First-principles data

Compound & Space group & System & Functional & Remark & Calculated band gap [eV] \\
\hline
hexagonal Sn$_2$Ti$_3$Zr$_3$Ge & P$\bar{6}$2m, hexagonal & - & DFT (LDA) & - & 0.00 \\
trigonal AlGa$_2$P$_3$ & P3m1, trigonal & - & HSE06@PBE & - & 2.16 \\
monoclinic NbTaN$_2$ & Cm, monoclinic & - & DFT-r2SCAN & - & 0.00 \\
ZnAl2O4 & P-42m & - & DFT-HSE06 & - & 4.98 \\
tetragonal Pb$_9$SnSi$_2$ & P$\bar{4}$m2, tetragonal & - & DFT-HSE06 & - & 0.00 \\
tetragonal Ag$_4$Pd$_5$ & I4/mmm, tetragonal & - & DFT-PBEsol & - & 0.00 \\
orthorhombic AgLi$_3$I$_4$ & Amm2, orthorhombic & - & PBEsol+D3(BJ) & - & 2.91 \\
tetragonal AlNi$_6$Se$_2$ & I4mm, tetragonal & - & revTPSS & - & 0.00 \\
tetragonal Mn$_2$PdGaN & P4/mmm, tetragonal & - & DFT-HSE06 & not the ground state & 0.00 \\
monoclinic VTiMnO$_4$ & Cm, monoclinic & (010) biaxial strain, ε = -0.8% & DFT-r2SCAN & - & 0.00 \\
trigonal Ge$_2$Sb$_2$Se$_5$ & P3m1, trigonal & - & DFT-HSE06 & - & 0.00 \\
monoclinic C$_{16}$H$_6$N$_4$O$_4$ & P2$_1$, monoclinic & pressure: 1.5 GPa & MN15-L & - & 1.42 \\